LiCdAlF6 (R-3, #148) / r2SCAN+rVV10 / volume 11.6 Å³ per atom
KIn(SO4)2 (R-3, #148) / r2SCAN / energy of formation -1.76 eV per atom